According to HSE06 ΔSCF on r²SCAN+rVV10 geometries, a Mo atom (bonded to 6 F, and to O of the surface) of intact adsorbed MoF6 on fluorinated ZnO(101̄0) surface of wurtzite, 11.9 F per nm² (areal coverage of 0.75 per square nanometer) (remark: not checked against measurements; the surface is metastable, as it has a lower form; partly dissociated, with a bond stretched by over 18%; at best metastable, as a reacted form is lower; a bond of the surface opens; less sure, as electrons probably drifted into a level that the hole pulls down; less sure for a transition metal in a compound) has a molybdenum 3d5/2 core-electron binding energy shift (ΔCEBE) from Mo bonded to 6 F in gaseous MoF₆ of -2.52 eV. At the r²SCAN ΔSCF on r²SCAN+rVV10 geometries level, a Mo atom (in Cl2MoO; bonded to O and 2 Cl, and to 2 Ir of the surface) of the adsorbed product of the step MoO2Cl2 → MoOCl2* + O* on bare Ir(111) (coverage 0.98 per nm²) (remark: not checked against measurements; the product may have lower forms; less sure for a transition metal in a compound) shows a Mo 3d5/2 CLS (reference: Mo bonded to 2 O and 2 Cl in MoO₂Cl₂ gas, adsorbate-free surface WF added) of -4.70 eV, an initial-state ΔBE of Mo 3d5/2 (reference: Mo bonded to 2 O and 2 Cl in MoO₂Cl₂ vapor, work function of the adsorbate-free surface added) of -0.60 eV and a final-state (screening) part of the Mo 3d5/2 shift (relative to Mo bonded to 2 O and 2 Cl in gaseous MoO2Cl2, after adding the adsorbate-free surface's work function) of -4.10 eV. At the HSE06 ΔSCF on r²SCAN+rVV10 geometries level, a Mo atom (in F6Mo; bonded to 6 F, and to O of the surface) of reacted MoF6 (split into F5MoO (with O from the slab, on Ga) and F (on Ga)) on hydroxylated β-Ga2O3(010), with 5.8 terminal OH and 5.8 bridging OH per nm² (coverage 0.73 per nm²) (remark: not checked against measurements; other products may be lower; less sure, as electrons probably drifted into a level that the hole pulls down; less sure for a transition metal in a compound) shows a molybdenum 3d5/2 core-electron binding energy shift (ΔCEBE) from Mo bonded to 6 F in gaseous MoF₆ of -4.43 eV.